DFT-r2SCAN predicts that a cubic ScPdCuSn(1 1 0) slab (space group No. 216) (thickness t = 9.1 Å) has a work function of 4.17 eV.
DFT-PBEsol predicts that a tetragonal Ta8Cr(1 1 0) slab (space group No. 139) (thickness t = 13.8 Å) has a work function of 4.85 eV.
r2SCAN+D3(BJ) predicts that the (001) surface of CaInF6 (space group Fm-3m) (17.2 Å film) has a work function of 10.13 eV.
r2SCAN+SOC gives a monoclinic Au2SnBi2(0 1 0) slab (space group No. 11) (thickness t = 8.6 Å) a work function of 4.16 eV.